Simulation summary

Compound	Theory	Remark	Δ_rE for separately adsorbed species [eV]
the reaction CFO* → CF* + O* on Co(0001)	optB88-vdW//rev-vdW-DF2	not checked against measurements	-0.57